Computed values

r²SCAN predicts that rhombohedral Cr4MgS8 [R-3m] has a near-Fermi-level density of states (DOS, window half-width ≈ 0.4 eV) of 0.430 states/eV per atom, a DOS spin polarization near EF of 81.85 % and a largest local spin magnetic moment μ_spin of 2.817 μB.
vdW-DF3-opt1 gives orthorhombic Al3PtY4 [Pmm2] a near-Fermi-level density of states (DOS, window half-width ≈ 0.4 eV) of 0.858 states/eV per atom.